Calculated properties

one Ar atom on free-standing monolayer 1H-MoS2 with one Mo vacancy / r2SCAN+rVV10 (remark: r2SCAN+rVV10 missed its lab check on the few such cases measured; a lower site may be missing) / activation energy for permeation from the physisorbed state: 4.30 eV
single H2O molecule on suspended graphene with a one-ring hexavacancy whose 6 edge carbons are substituted by nitrogen / HSE06-D3(BJ) on r2SCAN+rVV10 geometries (remark: r2SCAN+rVV10 missed its lab check on the few such cases measured; partly strain, at r2SCAN+rVV10's lattice constant) / activation energy for permeation from the physisorbed state: 0.48 eV